First-principles data

With DFT-r2SCAN, we obtain for AgPtMg$_{2}$ [Pmmm] an ε″ (interband, 0.5 eV) of 62, an ε″ (interband, 0.75 eV) of 39, an ε″ (interband, 1 eV) of 26, an ε″ (interband, 1.25 eV) of 17, an ε″ (interband, 1.5 eV) of 13 and an ε″ (interband, 2 eV) of 8.5.
With DFT-r2SCAN, we obtain for V7Mo2 [C2/m] a mean atomic volume of 13.8 Å^3/atom.